Computed values

| Crystal | Symmetry | Case | Method | Remark | Result |
|---|---|---|---|---|---|
| 4Hc-TaSe$_{2}$ | - | substitutional Ag impurity at the Ta site (Ag$_{\mathrm{Ta}}$) (site 1 of 2), 1 in 12 | rVV10 | - | average DOS within approximately ±0.4 eV of the Fermi level 0.691 states/eV per atom |
| Co-Pd compound CoPd$_{5}$ | R32 | substitutional Ir impurity at the Co site (Ir$_{\mathrm{Co}}$), 1 in 4 | optB88-vdW | - | average DOS within approximately ±0.4 eV of the Fermi level 1.488 states/eV per atom; spin polarisation of the electronic states near the Fermi level -35.45 %; cell spin magnetic moment 13.24 μB; maximum spin magnetic moment on a single atom 2.117 μB |
| Mo$_{3}$B$_{2}$ (molybdenum boride) | P4/mbm | substitutional Ge impurity at the Mo site (Ge$_{\mathrm{Mo}}$) (6-fold site), 4.17% Ge | HSE03 | - | average DOS within approximately ±0.4 eV of the Fermi level 0.420 states/eV per atom |
| Hf$_{6}$PdRhCo$_{2}$Cu$_{2}$Al$_{6}$ | P$\bar{6}$ | - | v2-sregTM | doubtful: the average over energy may be far from the value at the Fermi level itself, and can even change the other way | average DOS within approximately ±0.4 eV of the Fermi level 0.401 states/eV per atom |
| CsCl-type RuSi | Pm-3m | Pb substituting for Ru, 1 in 16 | HSE06 | - | average DOS within approximately ±0.4 eV of the Fermi level 0.225 states/eV per atom |
| ZrWCoSi$_{2}$ (zirconium tungsten cobalt silicide) | I$\bar{4}$m2 | neutral Si-on-W antisite defect (Si$_{\mathrm{W}}$), 25-atom cell | PBEsol | - | average DOS within approximately ±0.4 eV of the Fermi level 0.779 states/eV per atom; spin polarisation of the electronic states near the Fermi level -8.57 %; cell spin magnetic moment 2.996 μB; maximum spin magnetic moment on a single atom 1.464 μB |
| Mo$_{3}$Se$_{3}$I | R$\bar{3}$ | - | OFR2 | - | average DOS within approximately ±0.4 eV of the Fermi level 0.505 states/eV per atom |
| Fe-Pd compound Fe$_{3}$Pd$_{13}$ | Amm2 | substitutional Ag impurity at the Pd site (Ag$_{\mathrm{Pd}}$) (site 3 of 7), 1 in 26 | HSE06 | - | average DOS within approximately ±0.4 eV of the Fermi level 0.421 states/eV per atom; spin polarisation of the electronic states near the Fermi level -48.96 %; maximum spin magnetic moment on a single atom 3.830 μB |
| ZrSi2 | Cmcm | Fe substituting for Si (next to 2 Si and 6 Zr), 1 in 36 | LDA | - | average DOS within approximately ±0.4 eV of the Fermi level 0.264 states/eV per atom; spin polarisation of the electronic states near the Fermi level -6.60 %; cell spin magnetic moment 3.212 μB; maximum spin magnetic moment on a single atom 2.681 μB |
| La$_{2}$Cu$_{3}$Ga$_{4}$Ge (lanthanum copper gallium germanide) | P$\bar{4}$m2 | - | PBEsol | - | average DOS within approximately ±0.4 eV of the Fermi level 0.413 states/eV per atom |
| Sr-Ag-Zn compound SrAg$_{2}$Zn | R3m | - | r2SCAN+D3(BJ) | - | average DOS within approximately ±0.4 eV of the Fermi level 0.406 states/eV per atom |
| Pd-Cu compound PdCu$_{6}$ | R$\bar{3}$m | neutral Pd-on-Cu antisite defect (Pd$_{\mathrm{Cu}}$) (site 3 of 3), 28-atom cell | r2SCAN | - | average DOS within approximately ±0.4 eV of the Fermi level 0.298 states/eV per atom |
| Ti$_{3}$Ge$_{2}$ (titanium germanide) | P4/mbm | - | r2SCAN | - | average DOS within approximately ±0.4 eV of the Fermi level 0.755 states/eV per atom |
| HfZr5Al6 | Imm2 | close pair | HISS | - | average DOS within approximately ±0.4 eV of the Fermi level 0.478 states/eV per atom |
| Co-Pd-Ni compound Co$_{4}$Pd$_{3}$Ni$_{3}$ | P3m1 | substitutional Zn impurity at the Pd site (Zn$_{\mathrm{Pd}}$) (site 3 of 3), 16.7% Zn | HSE06 | doubtful: the cell isn't fully relaxed | average DOS within approximately ±0.4 eV of the Fermi level 0.383 states/eV per atom; spin polarisation of the electronic states near the Fermi level -35.97 %; cell spin magnetic moment 23.17 μB; maximum spin magnetic moment on a single atom 2.317 μB |
| La2YIrO7 | Ama2 | - | r2SCAN+rVV10 | - | average DOS within approximately ±0.4 eV of the Fermi level 0.222 states/eV per atom; spin polarisation of the electronic states near the Fermi level -71.75 %; maximum spin magnetic moment on a single atom 0.972 μB |
| A15 Nb3Si | Pm-3n | Ta substituting for Nb, 1 in 24 | SG4 | - | average DOS within approximately ±0.4 eV of the Fermi level 1.057 states/eV per atom |
| Sc-Hf-Zn compound ScHfZn$_{2}$ | P4/mmm | - | optPBE-vdW | - | average DOS within approximately ±0.4 eV of the Fermi level 0.787 states/eV per atom |
| B2 CoAl | - | - | HSE12s | - | average DOS within approximately ±0.4 eV of the Fermi level 0.249 states/eV per atom |
| Mg6FeO8 | Fm-3m | - | PBEsol | - | average DOS within approximately ±0.4 eV of the Fermi level 0.268 states/eV per atom; spin polarisation of the electronic states near the Fermi level -99.82 %; maximum spin magnetic moment on a single atom 1.702 μB |
| Mg2ZrPt3 | P4/mmm | neutral Pt vacancy (next to 4 Mg, 4 Pt and 4 Zr), 24-atom cell | HSE06 | - | average DOS within approximately ±0.4 eV of the Fermi level 0.406 states/eV per atom |
| Nb6Mo5Ge | C2/m | - | HSE06 | - | average DOS within approximately ±0.4 eV of the Fermi level 0.476 states/eV per atom |
| Ti-Ta-Cr compound TiTaCr$_{4}$ | F$\bar{4}$3m | substitutional Nb impurity at the Ti site (Nb$_{\mathrm{Ti}}$), 1 in 4 | HSE06 | - | average DOS within approximately ±0.4 eV of the Fermi level 0.442 states/eV per atom |
| Hf$_{6}$CO$_{2}$ | P$\bar{3}$1m | - | HSE06 | - | average DOS within approximately ±0.4 eV of the Fermi level 0.506 states/eV per atom; VRH shear modulus G 76.15 GPa; modulus of elasticity (Hill average) 200.0 GPa; single-crystal elastic constant C11 304.2 GPa; single-crystal elastic constant C12 117.7 GPa; single-crystal elastic constant C13 111.4 GPa |